According to HSE06 hybrid DFT, a vanadium substitutional on B in zinc blende boron nitride (charge -1, spin 3/2, about C3v symmetry, nucleus: B with 4 N at 1.50 to 1.59 Å, 2.57 Å from the atom with the most spin, mean of 3 alike) (remark: in a test radical the isotropic part was over 25% off the all-electron value) has a smallest-magnitude ¹¹B A-tensor principal component of 1.61 MHz, an intermediate-magnitude principal value of the ¹¹B hyperfine tensor of 1.85 MHz, a ¹¹B hyperfine tensor eigenvalue of largest magnitude of 5.77 MHz and a core-polarization contribution to the ¹¹B isotropic hyperfine coupling constant of -0.35 MHz.
At the HSE06 hybrid DFT level, a Se substitutional on O (SeO) in bixbyite indium oxide (Ia3̄) (charge +1, spin 1/2, about C1 symmetry, nucleus: In with 5 O at 2.09 to 2.24 Å and 1 Se at 2.90 Å, 2.9 Å from the atom with the most spin) (remark: this charge is never the stable one; the isotropic part lacks core polarization) shows an A_iso(¹¹⁵In) of 42.0 MHz and a ¹¹⁵In dipolar hyperfine coupling T (A∥ = A_iso + 2T) of 12.7 MHz.
According to optB88-vdW//rev-vdW-DF2, an adsorbed H atom on the Si-terminated NbSi₂(101̄2) surface precovered with 5.9 N atoms/nm² (1.53 nm² cell) (remark: the same calculation in rev-vdW-DF2 missed its lab check on clean surfaces; the surface itself rearranges; the layer has a lower arrangement that the search missed) has an energy of formation from H₂(g) of -0.43 eV and a change in adsorption energy relative to the clean surface (positive = weaker binding) of -0.01 eV.
At the ωB97M-V/SMD//B3LYP-D4 level, the intermediate in the aqueous oxidation of the In-Sb bond of InCl2(H2O)-SbH2 (a cluster model of InSb) by Br2 (3 further explicit waters, etchant at 1 mol/L, multistep oxidation; at this point: with the bond whole and no new group other than water on the metal after the oxidant has split) shows a Wiberg bond index (WBI) for the In-Sb bond to the departing group of 0.39, an IAO charge on the central In atom of 1.22 e and a partial charge on the leaving antimony from intrinsic atomic orbital analysis of 0.75 e.
At the r2SCAN meta-GGA level, Hf on Ga's site next to a vacancy of Ga in β-Ga2O3 (C2/m) (on the Ga site with 4 O neighbours at a mean 1.84 Å and the Ga site with 4 O neighbours at a mean 1.84 Å, net spin 2 μB at charge +2 and 1 μB at charge +1) (remark: the spin is unsure; one charge is never the lowest (negative U); the pair isn't bound at some charges; one vibration describes it poorly; the host also self-traps holes; such barriers missed their lab check, and real ones can be far lower) shows an Eb,p (classical, CC diagram, q = +1 before capture) of 0.18 eV.
At the binary-encounter-Bethe (BEB) theory on Hartree-Fock orbitals with an ωB97M-V threshold level, gaseous Ru(O)H (name: hydridooxoruthenium) (remark: not checked against measurements) shows a total EI cross section (10 eV) of 0.158 Å², a total EI cross section (12 eV) of 0.558 Å², a total EI cross section (15 eV) of 1.38 Å², a total EI cross section (20 eV) of 2.92 Å² and a total EI cross section (30 eV) of 4.97 Å².
According to HSE06 on r²SCAN geometries, an O atom (bonded to 2 Ga and 1 Zn at 1.84 to 1.85 Å) in amorphous Ga-Zn-O with Ga:Zn = 2:1 (defect-free, quenched sample 8) (remark: such values missed their lab check; a learned potential made the glass) has a nuclear quadrupole coupling constant C_Q of ¹⁷O of 5.35 MHz.
At the rev-vdW-DF2 level, atomic N on the Si-terminated hexagonal MoSi2(10-11) surface (the most weakly bound atom of an adsorbed layer of 5.6 N atoms/nm² (4 per cell), with the others left on the surface, most stable site) (remark: the layer reconstructs the surface, and other reconstructions may be lower; metastable, as a structure with another adatom moved lies lower) shows a maximum host displacement Δr_max due to all N atoms in the cell of 1.44 Å and a total strain energy of the substrate in the simulation cell, arising from all its N atoms of 3.81 eV.
According to PBEsol ΔSCF on r²SCAN+rVV10 geometries, a Si atom (in Cl3Si; bonded to 3 Cl, and to S of the surface) of reacted SiCl4 (split into Cl3Si (on S and Zn) and Cl (on Zn)) on bare zinc-blende ZnS(110) (coverage 0.82 per nm²) (remark: not checked against measurements; other products may be lower) has a ΔEB(Si 2p3/2) relative to Si bound to 4 Cl in SiCl₄(g) of -2.12 eV.
At the HISS level, the Zn-Si pair (Zn_Si–Siᵢ) in diamond cubic silicon (net spin 0 μB at charge +2 and 1 μB at charge +1) (remark: it has rearranged away from the named sites; this method missed its lab check) shows a (+2/+1) CTL above the VBM of 0.53 eV and a (+2/+1) CTL below the CBM of 0.89 eV.
According to r2SCAN meta-GGA, an O atom (bonded to 2 Ga and 1 Zn at 1.84 to 1.94 Å) in amorphous 2:3:1 indium-gallium-zinc oxide (defect-free, quenched sample 3) (remark: such values missed their lab check; a learned potential made the glass) has a nuclear quadrupole coupling constant C_Q of ¹⁷O of 4.40 MHz and an asymmetry parameter η of the electric field gradient tensor of 0.84.
According to r²SCAN + T-matrix and Boltzmann transport, Au at an interstitial site (Auᵢ) in beta-silicon nitride (charge +1, no free-carrier scattering, 1e20 defects/cm³, averaged over directions) (remark: this method missed its lab check on dopants that give free carriers; the defect's scattering is probably a little low; this method makes the pure crystal's conductivity far too high) has a Δ(1/κ) at room temperature of 3.7 m K/kW.
At the r2SCAN meta-GGA level, an O atom (bonded to 1 In and 3 Zn; 2.79 Å from the defect) at an O vacancy holding two H (charge 0; as one H on metal and a hydroxyl; the missing O was bonded to 3 In; nearest metals In at 2.0 Å, In at 2.2 Å, In at 2.3 Å, Zn at 3.0 Å and In at 3.2 Å) in amorphous InGaZnO4 (remark: such values missed their lab check; a learned potential made the glass; includes a lasting rearrangement of the glass) shows a nuclear quadrupole coupling constant C_Q of ¹⁷O of -0.88 MHz and an asymmetry parameter η of the electric field gradient tensor of 0.68.
According to binary-encounter-Bethe (BEB) theory on Hartree-Fock orbitals with an ωB97M-V threshold, gaseous NbHEt4 (name: tetraethylhydridoniobium) (remark: not checked against measurements) has a total EI cross section (10 eV) of 0.349 Å², a total EI cross section (12 eV) of 1.57 Å², a total EI cross section (15 eV) of 4.23 Å², a total EI cross section (20 eV) of 10.5 Å², a total EI cross section (30 eV) of 19.6 Å² and a total EI cross section (50 eV) of 26.8 Å².
According to r²SCAN+rVV10, a P substitutional on Se (PSe) in ordered GeSe₀.₇₅S₀.₂₅ (P1̄) (an ordered alloy, on the 2i site with 3 Ge neighbours at a mean 2.56 Å) has a Bader charge of the P atom in charge state -1 of -0.81 e.
According to rev-vdW-DF2, SiClF₂(a) → SiF₂(a) + Cl(a) on Ti₅Si₃(0001)-Si/Ti (remark: not checked against measurements; the program warned about an electronic state) has a reaction energy with each species adsorbed separately of -1.30 eV.